PBEsol predicts that O4 Pb3 (Pbam) (under biaxial strain of +1.5% in the (100) plane) has an energy relative to the unstrained cell of 3.176 meV/atom and a mean in-plane stress, positive in tension of 1.977 GPa.
SCAN predicts that ZB GaAs (under uniaxial strain of +1.5% in the [001] direction) has an energy relative to the unstrained cell of 1.702 meV/atom and a uniaxial stress, positive in tension of 1.352 GPa.
r2SCAN+D3(BJ) gives LiLa2AuO2Te2 (P-4m2) (-0.75% biaxial strain in the (001) plane) an energy relative to the unstrained cell of 0.952 meV/atom and a mean in-plane stress, positive in tension of -0.962 GPa.
PET-OMat-S+D3(BJ) (machine-learned potential) gives ordered Zr0.5Ti0.5S3 (Pm) (+1.8% shear deformation between [010] and [001]) an energy relative to the unstrained cell of 0.532 meV/atom and a shear stress of 0.494 GPa.
PBEsol gives Cs1 Ir3 Rb2 S6 (Cm) (under biaxial strain of -1% in the (001) plane) an energy relative to the unstrained cell of 2.541 meV/atom and a mean in-plane stress, positive in tension of -1.954 GPa.
PBEsol predicts that ordered Cd0.5Mg0.5S0.5Te0.5 (Pmm2) (under biaxial strain of -1.5% in the (100) plane) has an energy relative to the unstrained cell of 2.948 meV/atom and a mean in-plane stress, positive in tension of -1.104 GPa.
PBEsol+D3 predicts that Br1 Cl5 Cs2 Ge1 (I4mm) (+1.6% [110] uniaxial strain, lateral dimensions fixed) has an energy relative to the unstrained cell of 0.646 meV/atom and a uniaxial stress, positive in tension of 0.440 GPa.
rVV10 predicts that Ga2TeS (P-3m1) (+2.25% shear strain between [1-100] and [0001]) has an energy relative to the unstrained cell of 0.413 meV/atom and a shear stress of 0.218 GPa.
PET-OMat-S (machine-learned potential) gives rocksalt CaSe (Fm-3m) (under uniaxial strain of +1.5% in the [111] direction) an energy relative to the unstrained cell of 1.268 meV/atom and a uniaxial stress, positive in tension of 1.030 GPa.
r2SCAN gives Mg1 O1 (Fm-3m) (under uniaxial strain of -2% in the [001] direction) an energy relative to the unstrained cell of 3.409 meV/atom and a uniaxial stress, positive in tension of -6.275 GPa.
PET-OMat-S (machine-learned potential) predicts that ordered Si0.5Ge0.25Sn0.25 (Fmm2) (under uniaxial strain of +1.5% in the [001] direction) has an energy relative to the unstrained cell of 1.219 meV/atom and a uniaxial stress, positive in tension of 1.147 GPa.
PBEsol predicts that In2 O6 Ti1 Zn1 (R3) (under uniaxial strain of -1.5% in the [0001] direction) has an energy relative to the unstrained cell of 1.199 meV/atom and a uniaxial stress, positive in tension of -2.242 GPa.
PBEsol predicts that chalcopyrite ZnSnAs2 (under uniaxial strain of -1.6% in the [001] direction) has an energy relative to the unstrained cell of 1.099 meV/atom and a uniaxial stress, positive in tension of -0.892 GPa.
HSE06 gives Mn3Co4Ge (I4/mmm) (+1.6% biaxial strain in the (100) plane) (remark: doubtful) an energy relative to the unstrained cell of 3.762 meV/atom and a mean in-plane stress, positive in tension of 2.415 GPa.
PBEsol predicts that two-layer pseudowollastonite (CaSiO3) (under uniaxial strain of +2.4% in the [001] direction) has an energy relative to the unstrained cell of 2.682 meV/atom and a uniaxial stress, positive in tension of 2.775 GPa.
rev-vdW-DF2 gives 2H-WS2 (+3.38% shear deformation between [11-20] and [0001]) an energy relative to the unstrained cell of 1.013 meV/atom and a shear stress of 0.508 GPa.